DFT results

We ran GGA-PBEsol on a (11-20) slab of rhombohedral AlCo in R-3m, #166 (5.4 Å slab) and found that its density of states within about 0.2 eV of the Fermi level is 1.006 states/eV per atom, its spin polarisation near the Fermi level is -50.25 % and its largest spin moment on one atom is 1.035 μB.